{"formula": "potassium aluminum hexahydride", "sg": "P21/c", "xc": "DFT-PBE", "calculated band gap [eV]": 2.9}
{"formula": "bismuth cobalt manganese oxide (Bi2CoMnO6)", "sg": "R3", "xc": "hybrid DFT (HSE06)", "calculated band gap [eV]": 2.1}
{"formula": "Mn3Cu3AsP2", "sg": "P-62m", "xc": "DFT (r2SCAN)", "calculated band gap [eV]": 0.0}
{"formula": "Y-Sc-Hf compound YSc2Hf6", "sg": "C2/m", "case": "without spin polarization", "xc": "DFT (r2SCAN)", "calculated band gap [eV]": 0.0}
{"formula": "strontium lutetium gold oxide (Sr6Lu17AuO32)", "sg": "Pm", "xc": "hybrid DFT (HSE06)", "calculated band gap [eV]": 3.3}
{"formula": "manganese metastannate", "sg": "R3c", "xc": "r²SCAN+rVV10", "calculated band gap [eV]": 0.6}
{"formula": "lithium tetrathioantimonate", "sg": "I-43m", "xc": "hybrid DFT (HSE06)", "calculated band gap [eV]": 3.1}
{"formula": "Lu-Pd-Sn compound LuPdSn", "sg": "P-62m", "xc": "DFT (r2SCAN)", "calculated band gap [eV]": 0.0}